Calculated properties

Compound	System	Theory	Remark	E_B(O 1s) (adsorbate-free surface E_vac = 0, calibrated to one experimental line) [eV]	O 1s binding energy shift relative to the substrate peak [eV]
hydroxylated monoclinic HfO2(-111), with 2.3 terminal OH and 2.3 bridging OH per nm²	surface O atom (bonded to 3 Hf, and to Si of the adsorbate; 1.0 Å below the adsorbate-free surface's top heavy atom) beside intact adsorbed Si(nPr)(OMe)3, coverage 0.76 per nm²	PBEsol ΔSCF on r2SCAN+rVV10 geometries	its lab check passed, but had no case like this	536.04	0.69
a-Al₂O₃ (7.2 OH/nm²)	surface O atom (bonded to H and 2 Al; donating an H bond to O; 3.3 Å below the adsorbate-free surface's top heavy atom) beside reacted XeF2 (split into Xe (with no bond to the surface) and 2 × F (on Al)), coverage 0.90 per nm²	PBEsol ΔSCF on r2SCAN+rVV10 geometries	its lab check passed, but had no case like this; one small patch, and a learned potential made the glass; the surface is metastable, as it has a lower form; other products may be lower	536.81	0.76